the reaction AlH2(Me-amd)* → AlH2* + Me-amd* on Al-terminated RuAl(100) (Me-amd: N,N'-dimethylacetamidinate) was studied in optB88-vdW//rev-vdW-DF2 (remark: this method puts whole depositions too far uphill), where its surface reaction energy ΔE, each adsorbate in its own cell equals -0.04 eV.
The reaction HfCl4 → HfCl3* + Cl* at a full inhibitor layer of thiophene (bound by thiophene → C4H4S*; 2.5 per nm²), less one molecule per cell, on clean Ru(0001) surface (1.57 nm² cell) was studied in optB88-vdW//r2SCAN+rVV10 (remark: not checked against measurements), where its reaction energy from the separated reactants to the adsorbed products equals -1.98 eV.
Within LAK on r2SCAN geometries, a Ga atom (bonded to 4 O; 2.65 Å from the defect) at interstitial H (charge +1; as a hydroxyl; nearest metals Zn at 2.5 Å, Ga at 2.5 Å, Zn at 2.5 Å, Ga at 2.7 Å and Zn at 3.0 Å) in low-density amorphous InGaZnO₄ (5.53 g/cm³) (remark: such values missed their lab check; a learned potential made the glass; the sign means little, as η is near 1) is found to have a ⁷¹Ga quadrupolar coupling constant C_Q of 21.4 MHz.
A surface O atom (bonded to Si, and to In of the adsorbate; 0.8 Å below the adsorbate-free surface's top heavy atom) beside reacted InMe3 (split into C2H6In (on O) and CH3 (on Si)) on dehydrated a-SiO₂ surface carrying free OH groups (1.4 per nm²) alongside strained, exposed Si atoms (coverage 0.69 per nm²) was studied in HSE06 ΔSCF on r2SCAN+rVV10 geometries (remark: its lab check passed, but had no case like this; one small patch, and a learned potential made the glass; the surface is metastable, as it has a lower form; other products may be lower), where its O 1s XPS peak position on a binding-energy scale zeroed at the adsorbate-free surface's vacuum level and calibrated with one measured line equals 536.00 eV and its binding energy offset of the oxygen 1s photoemission peak from the substrate's own peak equals -2.15 eV.